DFT results

MACE-MPA-0 (machine-learned potential) predicts that In2GaAs3 (P3m1) (on the lattice of In2GaP3) has a shear modulus (Hill average) of 21.50 GPa, a Young's modulus (Hill average) of 59.57 GPa, an elastic constant C11 of 124.4 GPa, an elastic constant C12 of 69.25 GPa, an elastic constant C13 of 62.55 GPa and an elastic constant C33 of 140.6 GPa.
PET-OMat-S (machine-learned potential) predicts that HfSnS2Se2 (C2) has a volume of 32.9 Å³/atom.
revPBE predicts that MgMnTe2 (P-4m2) (remark: not the ground state) has a formation energy of -0.54 eV/atom.
DFT (PBEsol) predicts that ReMo3S8 (No. 44) has a density of states within about 0.4 eV of the Fermi level of 0.241 states/eV per atom.